Within DFT (PBE), ordered PbSi0.5Ge1.5 (space group P3m1) is found to have a volume of 30.0 Å³ per atom. cubic perovskite SrVO3 (-1.5% (110) biaxial strain) was studied in PW91 (remark: doubtful), where its spin polarisation near the Fermi level equals 19.69 % and its largest spin moment on one atom equals 0.433 μB. SbBN2 (space group P3m1) was studied in PET-OMAD-S (machine-learned potential) (remark: without LO-TO splitting), where its top optical phonon equals 828 cm⁻¹. Within r2SCAN meta-GGA, Na2NiCl4 (space group I41/amd) (AFM, alternating (001) planes) is found to have a calculated band gap of 0.00 eV.